Calculated properties

ZrS in P4/nmm, #129, magnesium at the zirconium position, 25% Mg by LAK (remark: doubtful: it relaxed to a cell whose proportions differ from the given one's by over 8%) -> mean density of states in a window of roughly ±0.4 eV centred on E_F 0.221 states/eV per atom
HfSc2S4 in Cmmm, #65, neutral sulfur vacancy defect (4-fold site), 28-atom cell by r2SCAN+SOC -> mean density of states in a window of roughly ±0.4 eV centred on E_F 0.423 states/eV per atom
L12 Ir3Ta by HSE12s -> mean density of states in a window of roughly ±0.4 eV centred on E_F 0.220 states/eV per atom
Mn4WV3 in Pmmm, #47, nickel at the manganese position (next to 6 Mn, 6 V and 2 W), 1 in 16 by GGA-PBEsol -> mean density of states in a window of roughly ±0.4 eV centred on E_F 0.756 states/eV per atom